- RbNa2CuO2 [I4/mmm]: AM05 mean electron effective mass 0.65 electron masses
- As1 B2 P1 [I-42d], -4.5% uniaxial strain along [110]: GFN1-xTB (tight binding) energy relative to the unstrained cell 28.05 meV/atom, uniaxial stress, positive in tension -16.61 GPa
- RuFeO3 [Amm2]: SevenNet-0 (machine-learned potential) (remark: not the ground state; doubtful: it relaxed to a cell whose proportions differ from the given one's by over 8%) bulk modulus 124 GPa
- C2 Co1 N2 S2 [C2/m], at 0.5 GPa: rVV10 net magnetic moment 0.14 μB per atom
- C4 Ta1 Ti2 V1 [R-3m]: DFT (PBEsol) volume 9.9 Å³ per atom
- ZrRuAu2 [P4/mmm]: AM05 calculated band gap 0.00 eV
- CaLaSe2 [P4/mmm]: DFT (PBEsol) density of states within about 0.2 eV of the Fermi level 0.327 states/eV per atom, mean Fermi velocity 7.195 10⁵ m/s, shear modulus (Hill average) 36.62 GPa, Young's modulus (Hill average) 92.57 GPa, elastic constant C11 113.1 GPa, elastic constant C12 67.49 GPa
- K2AgIrH6 [P-3m1]: r2SCAN meta-GGA calculated band gap 3.06 eV
- ordered Sn0.25Si0.75 [Pmma], -3% uniaxial strain along [001]: DFT (PBEsol) volume 22.9 Å³ per atom
- Al3 As6 Ga4 P1 [R3m], +1.5% uniaxial strain along [0001]: SevenNet-0 (machine-learned potential) energy relative to the unstrained cell 1.487 meV/atom, uniaxial stress, positive in tension 1.376 GPa
- Cd1 Mg2 Te4 Zn1 [I-4]: HSE06 hybrid DFT calculated band gap 2.54 eV
- Cs2 I4 Mg1 [I4/mmm]: G0W0+BSE binding energy of the lowest direct exciton 0.680 eV, energy of the lowest bright exciton 4.468 eV, refractive index at 589 nm with excitons 1.907
- In1 O1 Sc1 Y2 [P4/mmm]: r2SCAN meta-GGA (remark: without LO-TO splitting) highest zone-center phonon frequency 395 cm⁻¹
- wurtzite BeS: r²SCAN+D3(BJ) volume 14.3 Å³ per atom
- Sc2BaSnO6 [R3], on the lattice of Sc2PbSnO6: HSE06+BSE refractive index at 589 nm with excitons 2.129
- Ag2InGaSe2Te2 [C2], +3% biaxial strain in the (001) plane: r²SCAN+rVV10 volume 29.7 Å³ per atom
- Au2 Ba1 Ga1 Zn1 [I-4m2]: DFT (PBEsol) formation energy -0.53 eV per atom
- As1 Cl3 F1 Rb1 [P1], -4.5% biaxial strain in the (001) plane: HSE06 hybrid DFT calculated smallest direct gap 4.882 eV
- RbCa4P2As [P4/mmm]: MS1 formation energy -0.93 eV per atom
- Al3 C1 N2 Ti6 [Cm]: HSE06 hybrid DFT longitudinal speed of sound in a polycrystal 8.852 km/s, transverse speed of sound in a polycrystal 5.504 km/s, elastic Debye temperature 764.7 K
- Au1 Te2 Y1 [R-3m]: DFT (PBEsol) lowest optical phonon at the zone centre (negative if imaginary) 40.80 cm⁻¹
- Ni3Sb [P63/mmc]: HSE06 hybrid DFT formation energy -0.15 eV per atom [observed: Ni3Sb (δ, Pmmn): formation enthalpy = -75.3 kJ/mol]
- Ta2Re2S7Se [P3m1]: r²SCAN+D3(BJ) (remark: without LO-TO splitting) highest zone-center phonon frequency 399 cm⁻¹
- Al1 B1 P2 [R3m]: DFT (PBEsol) volume 15.8 Å³ per atom